Relaxed structures from a DFT study of Sc on Ga's site at the perfect basal screw dislocation in GaN (P63mc)

They can include metastable forms and reference structures, such as a clean host or a free molecule. Learned potentials proposed many of the starting structures, and made any amorphous part.

The defect in the perfect supercell (Ga287N288Sc, charge -2), relaxed in r2SCAN:
576
Lattice="16.5425 -15.5511 0 16.5425 15.5511 0 0 0 12.7345" pbc="T T T"
N 18.381 -13.53 0
Ga 14.702 -12.966 0
N 14.704 -11.011 0
N 20.227 -10.998 0
Ga 12.866 -10.373 0
Ga 18.381 -10.378 0
N 12.866 -8.42 0
N 18.381 -8.421 0
N 23.895 -8.419 0
Ga 9.191 -7.781 0
Ga 14.704 -7.779 0
Ga 20.218 -7.782 0
N 9.193 -5.828 0
N 14.705 -5.826 0
N 20.218 -5.828 0
N 25.732 -5.828 0
Ga 7.355 -5.191 0
Ga 12.867 -5.189 0
Ga 18.381 -5.189 0
Ga 23.894 -5.189 0
N 7.356 -3.237 0
N 12.868 -3.236 0
N 18.38 -3.236 0
N 23.892 -3.236 0
N 29.404 -3.237 0
Ga 3.712 -2.618 0
Ga 9.195 -2.598 0
Ga 14.706 -2.597 0
Ga 20.218 -2.597 0
Ga 25.73 -2.597 0
N 3.798 -0.681 0
N 9.2 -0.645 0
N 14.707 -0.644 0
N 20.218 -0.644 0
N 25.729 -0.644 0
N 31.243 -0.645 0
Sc 1.84 -0.05 0
Ga 7.364 -0.008 0
Ga 12.87 -0.005 0
Ga 18.381 -0.005 0
Ga 23.891 -0.005 0
Ga 29.402 -0.007 0
N 7.356 1.947 0
N 12.868 1.948 0
N 18.381 1.948 0
N 23.893 1.948 0
N 29.406 1.947 0
Ga 3.687 2.603 0
Ga 9.193 2.586 0
Ga 14.706 2.587 0
Ga 20.218 2.587 0
Ga 25.731 2.586 0
N 9.192 4.539 0
N 14.705 4.541 0
N 20.218 4.54 0
N 25.733 4.539 0
Ga 7.354 5.179 0
Ga 12.867 5.177 0
Ga 18.381 5.179 0
Ga 23.895 5.177 0
N 12.865 7.13 0
N 18.381 7.133 0
N 23.896 7.13 0
Ga 9.19 7.77 0
Ga 14.703 7.767 0
Ga 20.218 7.773 0
N 14.7 9.718 0
N 20.218 9.729 0
Ga 12.863 10.361 0
Ga 18.381 10.377 0
N 18.382 12.349 0
Ga 14.7 12.95 0
N 15.619 -13.604 1.595
Ga 17.456 -12.948 1.6
N 11.947 -11.011 1.592
N 17.457 -10.998 1.599
Ga 15.619 -10.368 1.593
Ga 21.141 -10.368 1.595
N 10.11 -8.42 1.592
N 15.622 -8.416 1.592
N 21.139 -8.416 1.593
Ga 11.948 -7.781 1.592
Ga 17.462 -7.782 1.591
Ga 22.976 -7.78 1.592
N 6.438 -5.831 1.593
N 11.949 -5.828 1.592
N 17.462 -5.828 1.592
N 22.975 -5.827 1.592
Ga 10.111 -5.19 1.592
Ga 15.624 -5.189 1.592
Ga 21.137 -5.189 1.592
Ga 26.65 -5.189 1.592
N 4.607 -3.248 1.602
N 10.113 -3.236 1.592
N 15.624 -3.236 1.592
N 21.136 -3.236 1.592
N 26.648 -3.236 1.592
Ga 6.443 -2.599 1.596
Ga 11.95 -2.597 1.592
Ga 17.462 -2.597 1.592
Ga 22.974 -2.597 1.592
Ga 28.486 -2.598 1.592
N 6.465 -0.647 1.604
N 11.953 -0.644 1.592
N 17.462 -0.644 1.592
N 22.973 -0.644 1.592
N 28.483 -0.645 1.592
Ga 4.634 -0.009 1.604
Ga 10.116 -0.006 1.593
Ga 15.625 -0.005 1.592
Ga 21.136 -0.005 1.592
Ga 26.646 -0.006 1.592
Ga 32.135 -0.009 1.616
N 4.601 1.947 1.593
N 10.112 1.948 1.592
N 15.624 1.948 1.592
N 21.137 1.948 1.592
N 26.649 1.948 1.592
Ga 6.439 2.588 1.593
Ga 11.95 2.586 1.592
Ga 17.462 2.587 1.592
Ga 22.974 2.587 1.592
Ga 28.487 2.587 1.592
N 6.436 4.541 1.593
N 11.948 4.539 1.592
N 17.462 4.54 1.592
N 22.975 4.54 1.592
Ga 10.11 5.178 1.592
Ga 15.624 5.179 1.592
Ga 21.137 5.179 1.591
Ga 26.651 5.178 1.592
N 10.109 7.131 1.592
N 15.624 7.132 1.592
N 21.138 7.133 1.591
Ga 11.947 7.769 1.592
Ga 17.462 7.773 1.591
Ga 22.978 7.768 1.592
N 11.945 9.722 1.592
N 17.462 9.729 1.59
Ga 15.617 10.354 1.593
Ga 21.143 10.354 1.597
N 15.609 12.303 1.594
Ga 17.444 12.933 1.62
N 0.858 -0.681 1.692
N 18.38 -13.604 3.186
Ga 14.699 -12.964 3.186
N 14.702 -11.011 3.185
N 20.219 -11.011 3.184
Ga 12.864 -10.372 3.185
Ga 18.381 -10.368 3.187
N 12.866 -8.419 3.184
N 18.381 -8.416 3.185
N 23.895 -8.419 3.184
Ga 9.191 -7.782 3.184
Ga 14.704 -7.779 3.184
Ga 20.219 -7.779 3.185
N 9.193 -5.829 3.184
N 14.705 -5.827 3.184
N 20.219 -5.826 3.184
N 25.731 -5.828 3.184
Ga 7.356 -5.191 3.185
Ga 12.868 -5.189 3.184
Ga 18.38 -5.189 3.184
Ga 23.893 -5.189 3.184
N 7.359 -3.239 3.187
N 12.869 -3.236 3.184
N 18.38 -3.236 3.183
N 23.892 -3.236 3.184
N 29.401 -3.239 3.185
Ga 3.679 -2.601 3.185
Ga 9.196 -2.598 3.186
Ga 14.706 -2.597 3.184
Ga 20.218 -2.597 3.183
Ga 25.73 -2.598 3.184
N 3.678 -0.645 3.184
N 9.203 -0.645 3.188
N 14.707 -0.644 3.184
N 20.218 -0.644 3.184
N 25.728 -0.644 3.184
N 31.219 -0.647 3.2
Ga 1.832 -0.009 3.215
Ga 7.37 -0.004 3.193
Ga 12.87 -0.005 3.184
Ga 18.381 -0.005 3.183
Ga 23.891 -0.005 3.184
Ga 29.391 -0.005 3.19
N 7.357 1.949 3.186
N 12.868 1.948 3.184
N 18.381 1.948 3.183
N 23.893 1.948 3.183
N 29.403 1.949 3.185
Ga 3.677 2.585 3.184
Ga 9.195 2.587 3.185
Ga 14.706 2.587 3.183
Ga 20.218 2.587 3.183
Ga 25.73 2.586 3.184
N 9.192 4.54 3.184
N 14.705 4.54 3.184
N 20.218 4.54 3.184
N 25.732 4.54 3.184
Ga 7.354 5.179 3.185
Ga 12.867 5.178 3.184
Ga 18.38 5.179 3.183
Ga 23.895 5.178 3.184
N 12.865 7.131 3.184
N 18.38 7.132 3.183
N 23.896 7.13 3.184
Ga 9.19 7.77 3.184
Ga 14.703 7.768 3.185
Ga 20.22 7.766 3.185
N 14.701 9.72 3.186
N 20.221 9.718 3.186
Ga 12.863 10.36 3.185
Ga 18.383 10.354 3.188
N 18.386 12.303 3.195
Ga 14.695 12.951 3.187
N 15.622 -13.605 4.776
Ga 17.46 -12.963 4.777
N 11.946 -11.011 4.776
N 17.461 -11.01 4.777
Ga 15.622 -10.372 4.776
Ga 21.138 -10.373 4.776
N 10.11 -8.42 4.776
N 15.624 -8.419 4.776
N 21.138 -8.419 4.776
Ga 11.948 -7.781 4.776
Ga 17.462 -7.779 4.776
Ga 22.976 -7.781 4.776
N 6.435 -5.829 4.776
N 11.949 -5.828 4.776
N 17.462 -5.827 4.776
N 22.975 -5.828 4.776
Ga 10.112 -5.19 4.776
Ga 15.624 -5.188 4.776
Ga 21.137 -5.188 4.776
Ga 26.649 -5.19 4.776
N 4.599 -3.237 4.777
N 10.114 -3.237 4.777
N 15.625 -3.235 4.775
N 21.136 -3.235 4.775
N 26.647 -3.237 4.776
Ga 6.437 -2.599 4.776
Ga 11.951 -2.597 4.776
Ga 17.462 -2.597 4.775
Ga 22.973 -2.597 4.775
Ga 28.484 -2.598 4.777
N 0.914 -0.648 4.796
N 6.439 -0.645 4.777
N 11.954 -0.644 4.777
N 17.463 -0.644 4.776
N 22.973 -0.644 4.775
N 28.477 -0.645 4.78
Ga 4.6 -0.007 4.777
Ga 10.118 -0.005 4.778
Ga 15.626 -0.005 4.775
Ga 21.136 -0.005 4.775
Ga 26.643 -0.005 4.777
Ga 32.16 -0.008 4.779
N 4.597 1.947 4.776
N 10.113 1.948 4.776
N 15.625 1.948 4.775
N 21.136 1.948 4.775
N 26.648 1.948 4.776
Ga 6.436 2.587 4.776
Ga 11.95 2.587 4.776
Ga 17.462 2.587 4.775
Ga 22.974 2.586 4.775
Ga 28.485 2.587 4.777
N 6.434 4.54 4.776
N 11.948 4.54 4.776
N 17.462 4.54 4.775
N 22.975 4.539 4.776
Ga 10.111 5.178 4.776
Ga 15.624 5.177 4.776
Ga 21.138 5.177 4.776
Ga 26.651 5.178 4.776
N 10.109 7.131 4.776
N 15.623 7.13 4.776
N 21.139 7.13 4.776
Ga 11.947 7.769 4.776
Ga 17.461 7.767 4.776
Ga 22.977 7.769 4.776
N 11.945 9.722 4.776
N 17.46 9.719 4.777
Ga 15.622 10.36 4.776
Ga 21.14 10.361 4.777
N 15.622 12.314 4.776
Ga 17.461 12.951 4.78
N 18.382 -13.601 6.367
Ga 14.702 -12.966 6.367
N 14.703 -11.012 6.368
N 20.219 -11.011 6.368
Ga 12.866 -10.373 6.367
Ga 18.381 -10.372 6.368
N 12.867 -8.419 6.367
N 18.381 -8.419 6.367
N 23.894 -8.42 6.367
Ga 9.191 -7.781 6.367
Ga 14.705 -7.78 6.367
Ga 20.219 -7.781 6.367
N 9.192 -5.828 6.368
N 14.706 -5.827 6.368
N 20.218 -5.827 6.368
N 25.731 -5.828 6.368
Ga 7.355 -5.19 6.367
Ga 12.868 -5.189 6.367
Ga 18.381 -5.188 6.367
Ga 23.893 -5.189 6.367
N 7.356 -3.237 6.367
N 12.87 -3.236 6.367
N 18.381 -3.235 6.367
N 23.891 -3.236 6.367
N 29.405 -3.237 6.367
Ga 3.678 -2.599 6.367
Ga 9.194 -2.598 6.367
Ga 14.707 -2.597 6.367
Ga 20.218 -2.597 6.367
Ga 25.728 -2.598 6.367
N 3.679 -0.645 6.368
N 9.195 -0.644 6.368
N 14.709 -0.644 6.368
N 20.218 -0.643 6.367
N 25.724 -0.645 6.368
N 31.238 -0.646 6.368
Ga 1.841 -0.003 6.368
Ga 7.357 -0.006 6.367
Ga 12.872 -0.005 6.367
Ga 18.381 -0.005 6.367
Ga 23.889 -0.005 6.367
Ga 29.401 -0.006 6.367
N 7.355 1.948 6.367
N 12.869 1.948 6.367
N 18.38 1.948 6.367
N 23.892 1.948 6.367
N 29.406 1.948 6.367
Ga 3.678 2.587 6.367
Ga 9.193 2.587 6.367
Ga 14.706 2.586 6.367
Ga 20.218 2.586 6.367
Ga 25.729 2.587 6.367
N 9.191 4.54 6.368
N 14.705 4.539 6.367
N 20.219 4.539 6.368
N 25.731 4.54 6.368
Ga 7.353 5.178 6.367
Ga 12.867 5.178 6.367
Ga 18.381 5.177 6.367
Ga 23.894 5.178 6.367
N 12.866 7.131 6.367
N 18.381 7.13 6.367
N 23.895 7.131 6.367
Ga 9.19 7.77 6.367
Ga 14.704 7.769 6.367
Ga 20.219 7.768 6.367
N 14.703 9.723 6.368
N 20.22 9.721 6.368
Ga 12.864 10.361 6.367
Ga 18.381 10.358 6.367
N 18.383 12.31 6.367
Ga 14.701 12.953 6.367
N 0.914 -0.648 7.939
N 15.622 -13.605 7.959
Ga 17.46 -12.963 7.957
N 11.946 -11.011 7.959
N 17.461 -11.01 7.958
Ga 15.622 -10.372 7.959
Ga 21.138 -10.373 7.959
N 10.11 -8.42 7.959
N 15.624 -8.419 7.959
N 21.138 -8.419 7.959
Ga 11.948 -7.781 7.959
Ga 17.462 -7.779 7.959
Ga 22.976 -7.781 7.959
N 6.435 -5.829 7.959
N 11.949 -5.828 7.959
N 17.462 -5.827 7.959
N 22.975 -5.828 7.96
Ga 10.112 -5.19 7.959
Ga 15.624 -5.188 7.959
Ga 21.137 -5.188 7.959
Ga 26.649 -5.19 7.959
N 4.599 -3.237 7.958
N 10.114 -3.237 7.958
N 15.625 -3.235 7.959
N 21.136 -3.235 7.959
N 26.647 -3.237 7.958
Ga 6.437 -2.599 7.958
Ga 11.951 -2.597 7.959
Ga 17.462 -2.597 7.959
Ga 22.973 -2.597 7.959
Ga 28.484 -2.598 7.958
N 6.439 -0.645 7.958
N 11.954 -0.644 7.958
N 17.463 -0.644 7.96
N 22.973 -0.644 7.96
N 28.477 -0.645 7.955
Ga 4.6 -0.007 7.958
Ga 10.118 -0.005 7.957
Ga 15.626 -0.005 7.96
Ga 21.136 -0.005 7.96
Ga 26.643 -0.005 7.957
Ga 32.16 -0.008 7.956
N 4.597 1.947 7.959
N 10.113 1.948 7.958
N 15.625 1.948 7.959
N 21.136 1.948 7.959
N 26.648 1.948 7.958
Ga 6.436 2.587 7.959
Ga 11.95 2.587 7.959
Ga 17.462 2.587 7.959
Ga 22.974 2.586 7.959
Ga 28.485 2.587 7.958
N 6.434 4.54 7.959
N 11.948 4.54 7.959
N 17.462 4.54 7.96
N 22.975 4.539 7.96
Ga 10.111 5.178 7.959
Ga 15.624 5.177 7.959
Ga 21.138 5.177 7.959
Ga 26.651 5.178 7.959
N 10.109 7.131 7.959
N 15.623 7.13 7.958
N 21.139 7.13 7.958
Ga 11.947 7.769 7.959
Ga 17.461 7.767 7.958
Ga 22.977 7.769 7.959
N 11.945 9.722 7.959
N 17.46 9.719 7.958
Ga 15.622 10.36 7.959
Ga 21.14 10.361 7.958
N 15.622 12.314 7.959
Ga 17.461 12.951 7.954
N 18.38 -13.604 9.548
Ga 14.699 -12.964 9.548
Ga 18.381 -10.368 9.548
N 18.381 -8.416 9.55
N 7.359 -3.239 9.547
N 29.401 -3.239 9.549
Ga 3.679 -2.601 9.55
Ga 9.196 -2.598 9.549
N 9.203 -0.645 9.547
N 31.219 -0.647 9.535
Ga 1.832 -0.009 9.52
Ga 7.369 -0.004 9.542
Ga 29.391 -0.005 9.545
N 7.357 1.949 9.549
N 29.403 1.949 9.55
Ga 9.195 2.587 9.55
Ga 14.703 7.768 9.55
Ga 20.22 7.766 9.55
N 14.701 9.72 9.549
N 20.221 9.718 9.549
Ga 18.383 10.354 9.547
N 18.386 12.303 9.54
Ga 14.695 12.951 9.547
N 14.702 -11.011 9.55
N 20.219 -11.011 9.552
Ga 12.864 -10.372 9.551
N 12.866 -8.419 9.551
N 23.895 -8.419 9.551
Ga 9.191 -7.782 9.551
Ga 14.704 -7.779 9.55
Ga 20.219 -7.779 9.55
N 9.193 -5.829 9.551
N 14.705 -5.827 9.551
N 20.219 -5.826 9.551
N 25.731 -5.828 9.551
Ga 7.356 -5.191 9.55
Ga 12.868 -5.189 9.551
Ga 18.38 -5.189 9.551
Ga 23.893 -5.189 9.551
N 12.869 -3.236 9.551
N 18.38 -3.236 9.551
N 23.892 -3.236 9.551
Ga 14.706 -2.597 9.551
Ga 20.218 -2.597 9.551
Ga 25.73 -2.598 9.551
N 3.678 -0.645 9.552
N 14.707 -0.644 9.551
N 20.218 -0.644 9.552
N 25.728 -0.644 9.551
Ga 12.87 -0.005 9.551
Ga 18.381 -0.005 9.551
Ga 23.891 -0.005 9.551
N 12.868 1.948 9.551
N 18.381 1.948 9.551
N 23.893 1.948 9.551
Ga 3.677 2.585 9.551
Ga 14.706 2.587 9.551
Ga 20.218 2.587 9.551
Ga 25.73 2.587 9.551
N 9.192 4.54 9.551
N 14.705 4.54 9.552
N 20.218 4.54 9.552
N 25.732 4.54 9.551
Ga 7.354 5.179 9.55
Ga 12.867 5.178 9.551
Ga 18.38 5.179 9.552
Ga 23.895 5.178 9.551
N 12.865 7.13 9.551
N 18.38 7.132 9.552
N 23.896 7.13 9.55
Ga 9.19 7.77 9.551
Ga 12.863 10.36 9.55
N 0.858 -0.681 11.044
N 15.619 -13.604 11.14
Ga 17.456 -12.948 11.135
N 11.947 -11.011 11.143
N 17.457 -10.998 11.136
Ga 15.619 -10.368 11.142
Ga 21.141 -10.368 11.14
N 10.11 -8.42 11.143
N 15.622 -8.416 11.143
N 21.139 -8.416 11.141
Ga 11.948 -7.781 11.143
Ga 17.462 -7.782 11.143
Ga 22.976 -7.78 11.143
N 6.438 -5.831 11.143
N 11.949 -5.828 11.143
N 17.462 -5.828 11.143
N 22.975 -5.827 11.143
Ga 10.111 -5.19 11.143
Ga 15.624 -5.189 11.143
Ga 21.137 -5.189 11.143
Ga 26.65 -5.189 11.143
N 4.607 -3.248 11.132
N 10.113 -3.236 11.142
N 15.624 -3.236 11.143
N 21.136 -3.236 11.143
N 26.648 -3.236 11.143
Ga 6.443 -2.599 11.139
Ga 11.95 -2.597 11.143
Ga 17.462 -2.597 11.143
Ga 22.974 -2.597 11.143
Ga 28.486 -2.598 11.142
N 6.465 -0.647 11.131
N 11.953 -0.644 11.143
N 17.462 -0.644 11.143
N 22.973 -0.644 11.143
N 28.483 -0.645 11.143
Ga 4.634 -0.009 11.131
Ga 10.116 -0.006 11.142
Ga 15.625 -0.005 11.143
Ga 21.136 -0.005 11.143
Ga 26.646 -0.006 11.143
Ga 32.136 -0.009 11.119
N 4.601 1.947 11.141
N 10.112 1.948 11.142
N 15.624 1.948 11.143
N 21.137 1.948 11.143
N 26.649 1.948 11.143
Ga 6.439 2.588 11.141
Ga 11.95 2.586 11.143
Ga 17.462 2.587 11.143
Ga 22.974 2.587 11.143
Ga 28.487 2.587 11.143
N 6.436 4.541 11.142
N 11.948 4.539 11.143
N 17.462 4.54 11.143
N 22.975 4.54 11.143
Ga 10.11 5.178 11.143
Ga 15.624 5.179 11.143
Ga 21.137 5.179 11.143
Ga 26.651 5.178 11.143
N 10.109 7.131 11.143
N 15.624 7.133 11.142
N 21.138 7.133 11.144
Ga 11.947 7.769 11.143
Ga 17.462 7.773 11.144
Ga 22.978 7.768 11.143
N 11.945 9.722 11.143
N 17.462 9.729 11.145
Ga 15.617 10.354 11.142
Ga 21.143 10.354 11.138
N 15.608 12.303 11.14
Ga 17.444 12.933 11.114
